Calculated properties

| Crystal | Symmetry | Case | Method | Remark | Result |
|---|---|---|---|---|---|
| Ba₂CuNi₃P₈ | P4̄m2 | - | DFT (r2SCAN) | - | density of electronic states g(E) within roughly 0.4 eV on either side of the Fermi level 0.310 states/eV per atom; alloy formation enthalpy from the I4/mmm parent compounds BaNi₂P₄ and BaCu₂P₄ -4.799 meV per atom |
| Hf₂GeSb | P6₃/mmc | Bi atom occupying a Ge lattice site, substituted fraction x = 1/8 | HISS | - | density of electronic states g(E) within roughly 0.4 eV on either side of the Fermi level 0.362 states/eV per atom |
| ScTaAl4 | F-43m | neutral Sc-on-Al antisite, 24-atom cell | DFT (r2SCAN) | - | density of electronic states g(E) within roughly 0.4 eV on either side of the Fermi level 0.378 states/eV per atom |
| tetragonal spinel ZnV₂O₄ | - | Cd atom occupying a Zn lattice site, substituted fraction x = 1/4 | DFT-PBEsol | not the ground state | density of electronic states g(E) within roughly 0.4 eV on either side of the Fermi level 0.613 states/eV per atom; spin polarisation near the Fermi level 75.53 %; total magnetization of the cell 15.61 Bohr magnetons; largest local spin magnetic moment μ_spin 1.574 Bohr magnetons |
| ScHf₅N₅ | P1̄ | Se atom occupying a N lattice site (site 1 of 3), substituted fraction x = 1/15 | DFT-PBEsol | - | density of electronic states g(E) within roughly 0.4 eV on either side of the Fermi level 0.333 states/eV per atom |
| ScIr₂In | P4/mmm | Au atom occupying an Ir lattice site, substituted fraction x = 1/16 | SOGGA11 | - | density of electronic states g(E) within roughly 0.4 eV on either side of the Fermi level 0.284 states/eV per atom |
| MnP-type tungsten monophosphide | - | B atom occupying a P lattice site, substituted fraction x = 1/16 | r2SCAN-L | - | density of electronic states g(E) within roughly 0.4 eV on either side of the Fermi level 0.439 states/eV per atom |
| TaW₂Mo₈ | C2/m | - | DFT (LDA) | - | density of electronic states g(E) within roughly 0.4 eV on either side of the Fermi level 0.568 states/eV per atom |
| YHf2Ni9 | C2/m | neutral Hf-on-Ni antisite (site 3 of 3), 36-atom cell | rMS-RPBEl | - | density of electronic states g(E) within roughly 0.4 eV on either side of the Fermi level 0.817 states/eV per atom |
| TiMoSi | Pnma | V substituting for Mo, 1 in 8 | DFT-PBEsol | - | density of electronic states g(E) within roughly 0.4 eV on either side of the Fermi level 0.487 states/eV per atom |
| MgYAu₄Zn₂ | R3̄m | - | r2SCAN+D3(BJ)-ATM | - | density of electronic states g(E) within roughly 0.4 eV on either side of the Fermi level 0.349 states/eV per atom |
| InGa₃AsSb₃ | Cm | neutral vacancy on the Ga sublattice (next to 3 As, 1 Ga, 1 In and 1 Sb), 32-atom supercell | HISS | - | density of electronic states g(E) within roughly 0.4 eV on either side of the Fermi level 0.312 states/eV per atom |
| CuNi5Te8 | I-4m2 | - | r2SCAN+rVV10 | - | density of electronic states g(E) within roughly 0.4 eV on either side of the Fermi level 0.593 states/eV per atom |
| A15 wolfram | - | - | MS0 | - | density of electronic states g(E) within roughly 0.4 eV on either side of the Fermi level 0.416 states/eV per atom |
| Ba3Au2In7 | R-3m | Ga substituting for Au, 25% Ga | DFT-PBEsol | - | density of electronic states g(E) within roughly 0.4 eV on either side of the Fermi level 0.458 states/eV per atom |
| Hf₈C₃N₄ | C2/m | Ge atom occupying a C lattice site (site 1 of 2), substituted fraction x = 1/6 | hybrid DFT (HSE06) | - | density of electronic states g(E) within roughly 0.4 eV on either side of the Fermi level 0.198 states/eV per atom |
| D022 VAl3 | I4/mmm | Ca substituting for V, 1 in 9 | rev-vdW-DF2 | - | density of electronic states g(E) within roughly 0.4 eV on either side of the Fermi level 0.343 states/eV per atom |
| Nb₃W₃Mo | Cm | neutral vacancy on the W sublattice (site 1 of 3), 28-atom supercell | hybrid DFT (HSE06) | - | density of electronic states g(E) within roughly 0.4 eV on either side of the Fermi level 0.577 states/eV per atom |
| Y₂CoPdC | C2/m | - | DFT (r2SCAN) | - | density of electronic states g(E) within roughly 0.4 eV on either side of the Fermi level 0.464 states/eV per atom |
| Hf₂ZrCo₄Si₄ | Immm | neutral interstitial H, 33-atom supercell | hybrid DFT (HSE06) | - | density of electronic states g(E) within roughly 0.4 eV on either side of the Fermi level 0.390 states/eV per atom |
| Sc₆Ru₅ | Immm | - | DFT-PBEsol | - | density of electronic states g(E) within roughly 0.4 eV on either side of the Fermi level 0.726 states/eV per atom; modulus of rigidity (Hill average) 38.74 GPa; Hill-averaged Young's modulus 105.5 GPa; Γ-point frequency of the computational cell's topmost phonon branch 286.6 cm⁻¹; VRH Poisson's ratio 0.362; longitudinal wave velocity of the polycrystalline aggregate 5.131 km/s |
| TiV2Ru | F-43m | - | LAK | - | density of electronic states g(E) within roughly 0.4 eV on either side of the Fermi level 1.134 states/eV per atom |
| Y₂Ir₄RhB₄ | Fmmm | neutral Rh on the Ir site (site 1 of 2), 33-atom supercell | hybrid DFT (HSE06) | - | density of electronic states g(E) within roughly 0.4 eV on either side of the Fermi level 0.220 states/eV per atom |
| Ni₅Ru₃Si₁₂ | C222 | - | DFT (r2SCAN) | - | density of electronic states g(E) within roughly 0.4 eV on either side of the Fermi level 0.453 states/eV per atom |